First-principles data

iron nickel boride FeNiB (space group Ima2, #46), (010) slab, 5.0 Å thick layer by GGA-PBEsol => magnetic moment 0.8 μB per atom
Bi8O8TeSe3 (space group C2/m) by GGA-PBEsol => density 9.637 g/cm³, mean distance to the nearest neighbour 2.506 Å, lattice constant a 11.03 Å, lattice constant b 11.03 Å, lattice constant c 6.720 Å, β of the conventional cell 114.1 °